Calculated properties

(110) Hf2MnIr surface in #123, slab thickness = 9.0 Å
functional: r2SCAN
mean NN distance: 2.740 angstrom
slab thickness d between the centres of the outermost atoms: 6.968 angstrom
minimum atomic pair distance r_min: 2.683 angstrom

(11-20) Be6NiZn surface in #166, slab thickness = 7.3 Å
functional: r2SCAN
mean NN distance: 2.194 angstrom
slab thickness d between the centres of the outermost atoms: 6.571 angstrom
minimum atomic pair distance r_min: 2.148 angstrom